First-principles data

[PET-OMat, by classical dynamics] orthorhombic Y2GaSi [Amm2], temperature: 1200: linear thermal expansivity α averaged over 300–1200 K in MD with a foundation potential = 13.2 ppm/K
[PET-MAD, by classical dynamics] trigonal Y3As2Te [P-3m1], temperature: 1200: linear thermal expansivity α averaged over 300–1200 K in MD with a foundation potential = 11.4 ppm/K
[PET-MAD, by classical dynamics] antiperovskite Sc3InN [Pm-3m], temperature: 1200: linear thermal expansivity α averaged over 300–1200 K in MD with a foundation potential = 14.1 ppm/K
[PET-MAD, by classical dynamics] cubic LaY31Ag32 [Im-3m], temperature: 1200: linear thermal expansivity α averaged over 300–1200 K in MD with a foundation potential = 15.8 ppm/K
[PET-MAD, by classical dynamics] tetragonal TiPd4In3 [I4/mmm], temperature: 1200: linear thermal expansivity α averaged over 300–1200 K in MD with a foundation potential = 17.2 ppm/K
[PET-MAD, by classical dynamics] orthorhombic BaY15Pt16P16 [Fmm2], temperature: 1200: linear thermal expansivity α averaged over 300–1200 K in MD with a foundation potential = 11.9 ppm/K
[PET-MAD, by classical dynamics] orthorhombic Zr2Zn2In [Cmmm], temperature: 1200: linear thermal expansivity α averaged over 300–1200 K in MD with a foundation potential = 14.8 ppm/K
[PET-MAD, by classical dynamics] cubic La6FeSn2 [Fm-3m], temperature: 1200: linear thermal expansivity α averaged over 300–1200 K in MD with a foundation potential = 15.0 ppm/K